Simulation summary

HSE06 hybrid DFT gives V substituting for Al in zinc-blende AlP (F-43m) (1 in 27) a net magnetic moment of the simulation cell (spin only) of 2 μ_B and a maximum local spin moment of 1.939 μ_B.

DFT-LDA predicts that Co2CuTi2 (P4/mbm) (remark: doubtful: it includes the strain energy of another functional's geometry) has a ΔHf of -0.28 eV per atom.

TASK gives a two-dimensional crystal of Se4SnTa (C2/m) (1L) (remark: doubtful) a vacuum work function of 5.12 eV.

vdW-DF-cx predicts that a (110)-cut slab of PPtRu (thickness ≈ 8 Å) has an electronic density of states near the Fermi level (within about 0.2 eV) of 0.536 states/eV per atom.

r2SCAN meta-GGA gives the (001) surface plane of CIn2Ti4 (I41/amd) (film thickness 12.7 Å) an average nearest-neighbour interatomic distance of 2.332 Å, a height difference between the highest and lowest nuclei in the film of 10.73 Å and a separation of the closest pair of atoms of 2.053 Å.

GGA-PBEsol gives GaRhZn2 (P63/mmc) an atomic volume of 14.9 Å^3/atom.

HSE06 hybrid DFT gives a Hf substitutional on Ti (site 2 of 2) in Th2S3-type dititanium trioxide (12.5% Hf substitution) a cell parameter a of 7.860 Å, a lattice constant b of 2.860 Å, a unit cell dimension c of 8.140 Å, an average nearest-neighbor distance at the 7-coordinate dopant site of 2.137 Å and a lattice volume change on a per-atom basis of 2.943 %.

HSE06 hybrid DFT predicts that N4OSTi4 (Cm) (remark: doubtful: it includes the strain energy of another functional's geometry) has a mixing energy relative to Ti2N2O and Ti2N2S in the Cmc21 structure of 3.686 meV/atom.

GGA-PBEsol predicts that FeMn (R-3m) has an atomic volume of 10.1 Å^3/atom.

rev-vdW-DF2 predicts that a neutral Ga vacancy (5-fold site) in La2Pd4Ga3Si (C222) (30-atom cell) has an electronic density of states near the Fermi level (within about 0.4 eV) of 0.552 states/eV per atom.

GGA-PBEsol predicts that Al substituting for Sn in NiCuSn2 (P-3m1) (1 in 18) has an electronic density of states near the Fermi level (within about 0.4 eV) of 0.402 states/eV per atom.

r2SCAN meta-GGA predicts that the (100) surface of MgRh2Ni (I-4m2) (5.6 Å film) has a γ_surf of 2.00 J/m^2.

GGA-PBEsol gives the (110) surface plane of MoPd2Si3 (Pmc21) (film thickness 9.6 Å) a calculated band gap of 0.00 eV.

GGA-PBEsol predicts that CCoMgY2 (P4/mmm) has a single-crystal elastic constant C33 of 286.8 GPa, a single-crystal elastic constant C44 of 55.47 GPa and a Poisson's ratio (Hill) of 0.263.

r2SCAN meta-GGA gives a Sb substitutional on Sn (site 2 of 5) in ordered Si0.5Sn0.5 (R3m) (6.67% Sb substitution) a cell parameter a of 4.282 Å, a unit cell dimension c of 51.72 Å, an average nearest-neighbor distance at the 4-coordinate dopant site of 2.643 Å and a lattice volume change on a per-atom basis of 0.492 %.

DFT-LDA predicts that the (100) surface plane of Ge2Ni2Zr (P4/nmm) (film thickness 3.8 Å) has an electronic density of states near the Fermi level (within about 0.2 eV) of 0.913 states/eV per atom.